Formula & Space group & System & Functional & Remark & Result \\
\hline
NH2/OH/NH-terminated amorphous Si2N2O (1.7, 3.4 and 3.4 groups/nm², respectively) & - & reaction Ru(tmm)(CO)3 → Ru(tmm)(CO)2* + CO (Ru(tmm)(CO)3 = tricarbonyl(trimethylenemethane)ruthenium) at a full inhibitor layer of (dimethylamino)trimethylsilane (bound by SiMe3(NMe2) + H* → SiC3H9* + C2H7N; 2.5 per nm²), less one molecule per cell,, 1.18 nm² cell & r2SCAN+rVV10 & one patch of a glass that a learned potential made; the slab has a lower form & Bader charge on the reacting N atom in the transition state -1.58 e; Bader charge on the reacting Ru atom in the transition state 0.83 e; Bader charge on the reacting C atom in the transition state 1.16 e \\
InAs (indium monoarsenide) & - & Si on the In site (SiIn), charge +1 & r²SCAN & - & Si off-site displacement Δr 0.00 Å \\
amorphous In-Ga-Zn oxide (In:Ga:Zn = 1:3:2) & - & O atom (bonded to 2 Ga and 1 Zn at 1.82 to 1.94 Å), defect-free, quenched sample 1 & r²SCAN & such values missed their lab check; a learned potential made the glass & ¹⁷O QCC (C_Q) 4.38 MHz; asymmetry parameter of the nuclear quadrupole interaction 0.11 \\
alpha-aluminum(III) oxide & R-3c & C-N pair (CAl–NO), charge -1, spin 1/2, about C1 symmetry, nucleus: Al with 6 O at 1.75 to 2.12 Å, 3.15 Å from the atom with the most spin & r2SCAN on HSE06 geometries & this charge is never the stable one; the isotropic part lacks core polarization & ²⁷Al Fermi contact coupling A_iso 18.9 MHz; axial part b of the aluminum-27 hyperfine interaction (A∥ = A_iso + 2b) 1.42 MHz \\
low-density a-InGaZnO4 model with ρ = 5.24 g·cm⁻³ & - & In atom (with a share of the trapped electrons; neighbours O at 2.12, 2.29 and 2.41 Å; nearest metal Ga at 3.07 Å; 4.04 Å from the defect) at interstitial H (charge -1; as a hydroxyl; nearest metals Ga at 2.4 Å, Zn at 2.5 Å, Ga at 3.1 Å, Ga at 3.6 Å and Zn at 3.6 Å) & LAK on r2SCAN geometries & such values missed their lab check, which had only other elements; a learned potential made the glass; it may ionize in a larger cell; metals trap two of the electrons, and in HSE06 such forms are almost never as stable as charge +1; includes a lasting rearrangement of the glass & indium-115 quadrupolar coupling C_Q -302 MHz; asymmetry parameter of the nuclear quadrupole interaction 0.72 \\
one He atom on free-standing monolayer 1H-WS2 with two S vacancies, one in each face and as close as they can be & - & - & transition-state theory on rev-vdW-DF2 on r2SCAN+rVV10 geometries & not checked against measurements; bonds of the sheet break open; rough, by a factor of ten or more; no tunnelling & log₁₀ of the per-pore translocation rate in s⁻¹ from gas at 25 °C and 1 bar -73.5; log₁₀ of the per-pore translocation rate in s⁻¹ from gas at 400 °C and 1 bar -28.9 \\
amorphous SiO2 surface bearing 4.1 OH groups per nm² & - & reaction O-H* + MoO2Cl2 → O-MoO2Cl* + HCl at a full inhibitor layer of (3-aminopropyl)triethoxysilane (bound by APTES + H* → SiC7H18NO2* + C2H6O; 1.4 per nm²), less one molecule per cell,, 1.45 nm² cell, gas at 10 Pa & transition-state theory on HSE06-D3(BJ)//r2SCAN+rVV10 & not checked against measurements; one patch of a glass that a learned potential made; the slab has a lower form; with estimated vibrations & log10 of net reaction events per site per second at 250 °C, disregarding competing reactions -1.5; log10 of net reaction events per site per second at 400 °C, disregarding competing reactions -1.3; log10 of net reaction events per site per second at 550 °C, disregarding competing reactions -1.2 \\
Si(100)-(2×1) passivated with one Cl per dimer atom (two per dimer) & - & etch step (*Ge)SiCl3 + Cl2(g) → *GeCl + SiCl4(g) (Cl2 breaking the last Si-Ge back bond; once the site has reacted with 2 Cl2; Ge in place of two of the site's Si neighbours), 1.18 nm² cell & r2SCAN+rVV10 & not checked against measurements; includes the strain of a crowded layer & energy of reaction between the separated reactants and the separated products -4.07 eV \\
ionizing electron–BCl(PH3) collision producing BCl + PH3⁺ + 2e in the gas phase & - & - & PBE0-D3(BJ)//ωB97X-D3(BJ) & not checked against measurements; a ground state's spin is unsure; the neutral has a lower form & thermodynamic threshold energy at 0 K 9.82 eV \\
Cu (copper) & - & - & r2SCAN + spin-orbit coupling & not checked against measurements & specific Sharvin conductance, (001) plane 1.10 ×10¹⁵ S/m²; specific Sharvin conductance, (110) plane 1.17 ×10¹⁵ S/m²; specific Sharvin conductance, (111) plane 1.11 ×10¹⁵ S/m²; orientation-averaged ballistic conductance per unit area 1.14 ×10¹⁵ S/m² \\
amorphous SiOCN with 11% H (modelled as Si40O40N18C10H14) & - & one triplet O2 molecule & transition-state theory on PBE0-D3(BJ) on r2SCAN+rVV10 geometries & not checked against measurements; the glass is a bond-switching model; the search can miss sites where the gas takes an electron or reacts; uncertain by an order of magnitude or more; a real film may be far more permeable; in some cells the barrier is only a lower bound for its path & log10 permeability in mol/(m s Pa) at 25 °C (dilute-gas limit, median of 5 cells) -26.0; log10 permeability in mol/(m s Pa) at 200 °C (dilute-gas limit, median of 5 cells) -21.8; log10 permeability in mol/(m s Pa) at 400 °C (dilute-gas limit, median of 5 cells) -19.7 \\
the reaction cyclo[C(CH3)CH2CH2CH2CH2]* → cyclo[C(CH3)CH2CH2CH2CH]* + H* on Rh(211) & - & - & optB88-vdW//rev-vdW-DF2 & not checked against measurements & reaction energy relative to isolated adsorbed species, without coadsorbate interactions -0.67 eV \\
an isolated pair of neutral F and Ar atoms & - & lowest electronic state found, relative to the separate atoms & scalar-relativistic r2SCAN & not checked against measurements & interaction energy ΔE_int at 1.4 Å 5.884 eV; interaction energy ΔE_int at 1.5 Å 3.869 eV; interaction energy ΔE_int at 1.6 Å 2.455 eV; interaction energy ΔE_int at 1.8 Å 0.853 eV; interaction energy ΔE_int at 2 Å 0.192 eV; interaction energy ΔE_int at 2.2 Å -0.039 eV \\
HI* + F* → HF* + I* on W(110) & - & - & RPBE//rev-vdW-DF2 & not checked against measurements & reaction energy relative to isolated adsorbed species, without coadsorbate interactions -0.90 eV \\
substitutional Al on Sc sites at the Al3Sc(111)/O-terminated α-quartz SiO2(0001) coincidence interface & - & one antisite atom per 0.87 nm², matched at 3:4 surface cells, rotated by 30°, SiO2 strained by 1.7% and 1.7% & r²SCAN & not checked against measurements; an idealized interface, with no sites tried inside the SiO2; the partner has distorted; a lower structure may exist; the conductor would break within itself first; the fracture surfaces are metastable; the bare oxygen-rich face may have a lower form & E_seg^FS, antisite from bulk Al3Sc to the Al3Sc fracture surface (negative = binding) -1.64 eV \\
amorphous Si3N4 with 4.3 NH2 and 4.3 NH per nm² & - & reaction [C7H5O2]* + HfCl4 → Cl* + [C7H5O2]HfCl3 at a full inhibitor layer of benzoic acid (bound by PhCOOH + NH2* → C7H5O2* + NH3; 4.3 per nm²), 1.16 nm² cell, gas at 10 Pa & transition-state theory on HSE06-D3(BJ)//r2SCAN+rVV10 & not checked against measurements; a higher saddle may lie on the way; its edge-sharing tetrahedra may be unusually reactive; one patch of a glass that a learned potential made; the slab has a lower form; with estimated vibrations & Arrhenius activation energy of the surface reaction starting from the adsorbed state at 250 °C 2.69 eV; log10(k/s⁻¹) from the adsorbed state at 250 °C -15.1; log10(k_−1/s⁻¹) for the reverse step at 250 °C -3.3; log10 of the fraction of impinging molecules that react at 250 °C -27.8 \\
AlN (aluminium nitride) & - & C-O pair (CN–ON), in its lowest form at each charge & r²SCAN & the pair may not be bound; one charge would lose its carrier to a band; not checked against measurements & transition level ε(2+/1+) measured from the VBM -0.22 eV; linear pressure coefficient of ε(+2/+1) − E_VBM -8 meV/GPa; pressure coefficient of E_C − ε(+2/+1) 50 meV/GPa \\
gas-phase reaction AlH2(iPr-amd) → AlH2(CH3) + CH3CH(CH3)NC(CH3)NCHCH3 & - & iPr-amd: N,N'-diisopropylacetamidinate & ωB97M-V//PBE0-D3(BJ) & this method missed its lab check on main-group barriers; the saddle lies below the separated products; a bond opens before this saddle, over an unknown barrier & activation enthalpy at 298 K (one step) 223.1 kJ/mol \\
one Nb atom on free-standing monolayer 1H-MoS2 with a vacancy of one Mo and three of its S neighbours (cut from the upper face) & - & - & HSE06+rVV10 on r2SCAN+rVV10 geometries & not checked against measurements; a trap on the path costs more to leave; from below, a trap on the path costs more to leave; leaving the opening costs more & penetration barrier from above, relative to the landing site 1.33 eV; penetration barrier from below, relative to the landing site 0.08 eV \\
gas-phase dissociative electron attachment e⁻ + Ga(allyl)Me2 → GaMe2⁻ + allyl & - & - & ωB97M-V//ωB97X-D3(BJ) & not checked against measurements & thermodynamic threshold energy at 0 K 1.58 eV \\
N2 bound to hydroxylated monoclinic ZrO2(-111), areal density of bridging OH 4.5/nm² & - & coverage 0.75 per nm², intact & r2SCAN+rVV10 & not checked against measurements & E_ad (negative values indicate attraction to the surface) -0.34 eV \\
Ru(cod)(CO) adsorbed on Ru(0001) & - & cod: 1,5-cyclooctadiene & optB88-vdW//rev-vdW-DF2 & the same calculation in rev-vdW-DF2 missed its lab check & formation energy relative to Ru(s), CH4(g), H2O(g) and H2(g) 7.74 eV \\
the reaction Ti(C2H5)F3* → TiF3* + C2H5* on Al-terminated Al3Ti(110) & - & - & r2SCAN+rVV10//rev-vdW-DF2 & the same calculation in rev-vdW-DF2 missed its lab check & reaction barrier measured from the adsorbed reactant 0.96 eV \\
amorphous HfO2 surface bearing 6.7 OH groups per nm² & - & reaction O-[C3H9Si]* + Hf(NMe2)4 → O-Hf(NMe2)3* + [C3H9Si]NMe2 (Hf(NMe2)4 = tetrakis(dimethylamido)hafnium) at a full inhibitor layer of methoxytrimethylsilane (bound by SiMe3(OMe) + H* → SiC3H9* + CH4O; 2.5 per nm²), less one molecule per cell,, 1.19 nm² cell, gas at 10 Pa & transition-state theory on optB88-vdW//r2SCAN+rVV10 & not checked against measurements; one patch of a glass that a learned potential made; with estimated vibrations & log10(k/s⁻¹) from the adsorbed state at 250 °C -7.2 \\
RuAl & Pm-3m & free-standing 0.98 nm diameter [110] nanowire, 24 atoms per repeat, as Al12Ru12, 300 K, current along the wire & RPBE on rescaled r2SCAN geometries & not checked against measurements & ballistic conductance G_b with E_F shifted by -0.2 eV 7.68 G₀; ballistic conductance G_b with E_F shifted by -0.1 eV 7.76 G₀; ballistic conductance G_b with E_F shifted by +0.1 eV 7.50 G₀; ballistic conductance G_b with E_F shifted by +0.2 eV 8.69 G₀ \\
transition state of the gas-phase protolysis Ir(MeCp)(chd) + N2H4 → Ir(NH2NH)(chd) + MeCpH & - & singlet path; MeCpH: 1-methylcyclopentadiene, chd: 1,3-cyclohexadiene & ωB97X-D3(BJ) & - & forming H–C bond length 1.41 Å; Mayer bond order of the forming H-C bond 0.52 \\
ZnO (zinc monoxide) & - & Ni on the Zn site (NiZn), charge +1, 3 unpaired electrons, no free-carrier scattering, averaged over directions & HSE06 (partly with r2SCAN force constants) + T-matrix and Boltzmann transport & the same calculation in r2SCAN missed its lab check on dopants that give free carriers; the defect's scattering is probably a little low; leaves out scattering by the defect's spin or reorientation & defect concentration n_d that lowers κ_L by 10% at 300 K 1.3e+20 per cm³ \\
reaction MoH2Cp2* → MoH2(cyclo[CCHCHCHCH])(Cp)* + H* on Mo(321) & - & - & rev-vdW-DF2 & this method puts whole depositions too far uphill & reaction energy relative to isolated adsorbed species, without coadsorbate interactions -1.48 eV \\
B-doped wurtzite AlN with B on 16.7% of cation sites, filling adjacent (0001) planes one after another & - & stress-free, Al40B8N48 cell & HSE06 & the same calculation in r2SCAN+rVV10 missed its lab check & ε_∞,⊥ 4.21; ε_∞ parallel to c 4.34 \\
hexagonal La2O3 & P-3m1 & vanadium (V, which isn't a vacancy) on La's site, in its lowest form at each charge & HSE06 & the supercell may bias an open shell's anisotropy; not checked against measurements & biaxial strain coefficient of the formation energy, (001) plane, tensile strain positive, charge state q = 0 159 meV/%; strain derivative of the defect formation energy under uniaxial tension along [100], charge state 0 27 meV/% \\
one Ir atom on free-standing pristine monolayer h-BN, at 6% biaxial tension & - & where it lands & r2SCAN+rVV10 & - & QTAIM charge of Ir 0.00 e; Hirshfeld spin moment of Ir 0.95 Bohr magnetons; total magnetisation 1 Bohr magnetons; d_min(Ir–N) 2.01 Å; d_min(Ir–B) 2.27 Å \\
non-crystalline In-Zn oxide of metal composition In:Zn = 1:2 & - & In atom (bonded to 5 O at 2.11 to 2.25 Å), defect-free, quenched sample 1 & r2SCAN with semicore states & such values missed their lab check, which had only other elements; a learned potential made the glass & indium-115 quadrupolar coupling C_Q 287 MHz \\